Computed values

Compound	Symmetry	Theory	Lowest optical phonon at the zone centre (negative if imaginary) [cm⁻¹]
Sc2AsPSe8	P1	PET-MAD-S 1.6+D3(BJ) (machine-learned potential)	42.64